Calculations on Hg on Ga's site in zinc-blende GaP (F-43m) (charge 0, spin 1/2, about Cs symmetry, nucleus: P with 3 Ga at 2.32 to 2.35 Å and 1 Hg at 2.48 Å, 4.05 Å from the atom with the most spin, mean of 2 alike) with HSE06 (remark: probably depends on the cell's size; sensitive to the k-mesh; the isotropic part lacks core polarization) yield a principal ³¹P hyperfine value (smallest in size) of -12.2 MHz, a principal ³¹P hyperfine value (middle in size) of -13.5 MHz and a principal ³¹P hyperfine value (largest in size) of 57.6 MHz.